Simulation summary

With constrained RPA (on r²SCAN's bands without spin), we obtain for Ba₂ScRuO₆ [Fm3̄m] (bands: r2scan) a Hubbard parameter U of the frontier d bands in the constrained random-phase approximation of 2.5 eV, an intra-atomic exchange parameter J_cRPA for the frontier d states of 0.21 eV, a U_cRPA/W for the frontier d states of 2.05 and an energy cost of moving an electron between two ions divided by the hopping broadening of its orbitals of 2.74. With r²SCAN+U, we obtain for K2CoCl6 [Fm-3m] a cell volume per atom of 24.9 A^3/atom. Calculations on Lu2BiO4I [P4mm] with optB86b-vdW yield a cell volume per atom of 17.6 A^3/atom. With r²SCAN+U, we obtain for Li₅Co₂F₁₂ [P312] (remark: the magnetic order is undecided) a net magnetization of 0.00 Bohr magnetons per atom. Calculations on AgCO₃ [C2/c] with rev-vdW-DF2 yield a density of 4.78 g/cm³, a formation energy with respect to competing phases of -5 meV/atom and a N(E_F) of 0.34 per eV per atom. Calculations on TiNi₆Si [P4/mmm] with r²SCAN yield a density of 8.16 g/cm³, a formation energy with respect to competing phases of 25 meV/atom, a cohesive energy of 5.08 eV atom⁻¹ and a N(E_F) of 0.33 per eV per atom. With r²SCAN, we obtain for Sm2AcV3O12 [I41/amd] a cell volume per atom of 14.8 A^3/atom. With PBEsol, fully quasi-harmonic, we obtain for LiScS₂ [R3̄m] a fully quasi-harmonic average linear thermal expansivity at 300 K using the PBEsol functional of 22.2 ppm/°C.